## Zn<sub>2</sub>Sn<sub>2</sub>As<sub>3</sub>N [C2]
DFT (r2SCAN) results
theoretical density: 5.81 g/cm3
signed distance to the hull of all other phases (positive above): 91 meV per atom
cohesive energy per atom: 2.96 eV/atom

## CaBi [P6<sub>3</sub>/mmc]
r²SCAN+rVV10 results
theoretical density: 6.04 g/cm3
signed distance to the hull of all other phases (positive above): 1 meV per atom
cohesive energy per atom: 3.32 eV/atom
electronic DOS g(E<sub>F</sub>): 0.25 per eV per atom

## Sr<sub>5</sub>W<sub>2</sub>N<sub>7</sub> [P-1]
DFT (r2SCAN) results
theoretical density: 5.94 g/cm3
signed distance to the hull of all other phases (positive above): -6 meV per atom
cohesive energy per atom: 5.33 eV/atom

## dipotassium hexafluorotitanate [P-3m1]
r²SCAN+U+rVV10 results
theoretical density: 3.17 g/cm3
signed distance to the hull of all other phases (positive above): -65 meV per atom
experiment: density 3.012 g/cm³ (trigonal)

## Sr2CaTeO6 [P21/c]
DFT-PBEsol results
theoretical density: 5.27 g/cm3
signed distance to the hull of all other phases (positive above): -32 meV per atom

## CaNi<sub>3</sub>Zn<sub>2</sub> [Cmmm]
r²SCAN+rVV10 results
theoretical density: 6.69 g/cm3
signed distance to the hull of all other phases (positive above): -9 meV per atom
cohesive energy per atom: 3.63 eV/atom
electronic DOS g(E<sub>F</sub>): 0.41 per eV per atom

## bismuth orthotantalate [I4<sub>1</sub>/amd]
r²SCAN+rVV10 results
theoretical density: 8.07 g/cm3
signed distance to the hull of all other phases (positive above): 202 meV per atom
cohesive energy per atom: 5.99 eV/atom
experiment: BiTaO4 (phase not stated): density 9.149 g/cm³ (from XRD lattice parameters)

## Rb<sub>2</sub>NaVOF<sub>5</sub> [I4mm]
r²SCAN+U results
theoretical density: 3.96 g/cm3
signed distance to the hull of all other phases (positive above): -34 meV per atom

## Mg2CdZnS4 [I-42m]
r²SCAN+rVV10 results
theoretical density: 3.32 g/cm3
signed distance to the hull of all other phases (positive above): 35 meV per atom
cohesive energy per atom: 3.61 eV/atom

## InNb<sub>3</sub>O<sub>9</sub> [Pc]
r²SCAN+rVV10 results
theoretical density: 5.35 g/cm3
signed distance to the hull of all other phases (positive above): 96 meV per atom
cohesive energy per atom: 6.40 eV/atom

## LiNb8O10 [I41/amd]
DFT (r2SCAN) results
theoretical density: 6.43 g/cm3
signed distance to the hull of all other phases (positive above): 99 meV per atom
cohesive energy per atom: 6.58 eV/atom
electronic DOS g(E<sub>F</sub>): 0.40 per eV per atom

## Mn<sub>2</sub>Co [I4/mmm]
DFT (r2SCAN) results
theoretical density: 7.45 g/cm3
signed distance to the hull of all other phases (positive above): -81 meV per atom
cohesive energy per atom: 3.96 eV/atom
electronic DOS g(E<sub>F</sub>): 0.15 per eV per atom

## Ca<sub>2</sub>BiO<sub>4</sub> [Pbam]
DFT (r2SCAN) results
theoretical density: 5.86 g/cm3
signed distance to the hull of all other phases (positive above): 42 meV per atom
cohesive energy per atom: 4.87 eV/atom
electronic DOS g(E<sub>F</sub>): 0.31 per eV per atom

## Er<sub>2</sub>Cu<sub>2</sub>Pb [P4/mbm]
DFT (r2SCAN) results
theoretical density: 10.70 g/cm3
signed distance to the hull of all other phases (positive above): 34 meV per atom
electronic DOS g(E<sub>F</sub>): 0.46 per eV per atom

## HoPtSi [Pnma]
DFT (r2SCAN) results
theoretical density: 11.74 g/cm3
signed distance to the hull of all other phases (positive above): 8 meV per atom
electronic DOS g(E<sub>F</sub>): 0.40 per eV per atom

## Lu<sub>2</sub>TiO<sub>5</sub> [Cmcm]
r²SCAN+rVV10 results
theoretical density: 7.21 g/cm3
signed distance to the hull of all other phases (positive above): 79 meV per atom
cohesive energy per atom: 7.22 eV/atom

## Li2Co(CO3)2 [Fdd2]
r²SCAN+U results
theoretical density: 2.69 g/cm3
signed distance to the hull of all other phases (positive above): 42 meV per atom

## Zr<sub>3</sub>InH<sub>2</sub> [P4/mmm]
DFT (r2SCAN) results
theoretical density: 7.01 g/cm3
signed distance to the hull of all other phases (positive above): 95 meV per atom
cohesive energy per atom: 4.43 eV/atom
electronic DOS g(E<sub>F</sub>): 0.42 per eV per atom

## La4IrSe3 [R-3m]
r²SCAN+rVV10 results
theoretical density: 7.31 g/cm3
signed distance to the hull of all other phases (positive above): 13 meV per atom
cohesive energy per atom: 5.97 eV/atom
electronic DOS g(E<sub>F</sub>): 0.55 per eV per atom

## Ag2BeGeO4 [Pc]
DFT (r2SCAN) results
theoretical density: 6.32 g/cm3
signed distance to the hull of all other phases (positive above): 24 meV per atom
cohesive energy per atom: 4.57 eV/atom

## WC-type molybdenum mononitride [P-6m2]
DFT (r2SCAN) results
theoretical density: 9.06 g/cm3
signed distance to the hull of all other phases (positive above): 140 meV per atom
cohesive energy per atom: 5.62 eV/atom
electronic DOS g(E<sub>F</sub>): 0.53 per eV per atom
experiment: MoN (hexagonal): density 9.18 g/cm³ (theoretical density)

## 2H beta-gallium monoselenide
optB86b-vdW results
theoretical density: 4.94 g/cm3
signed distance to the hull of all other phases (positive above): -68 meV per atom
experiment: density 5.03 g/cm³ (hexagonal)

## Cu<sub>2</sub>MgIn<sub>2</sub>S<sub>5</sub> [C222<sub>1</sub>]
r²SCAN+rVV10 results
theoretical density: 4.23 g/cm3
signed distance to the hull of all other phases (positive above): 18 meV per atom
cohesive energy per atom: 3.89 eV/atom

## tusionite (MnSn(BO<sub>3</sub>)<sub>2</sub>)
r²SCAN+U results
theoretical density: 4.77 g/cm3
signed distance to the hull of all other phases (positive above): -22 meV per atom
experiment: density 4.73 g/cm³ (tusionite)